Simulation summary

## ordered TlBr0.75Cl0.25 [Pm-3m, cubic]
MACE-MPA-0 (machine-learned potential) results
energy relative to the composition-weighted average of TlBr and TlCl in their Fm-3m forms: 3.722 meV per atom

## ordered TlBr0.5Cl0.5 [P4/mmm, tetragonal]
HSE06 results
remark: doubtful: it includes the strain energy of another functional's geometry
energy relative to the composition-weighted average of TlBr and TlCl in their Fm-3m forms: 8.437 meV per atom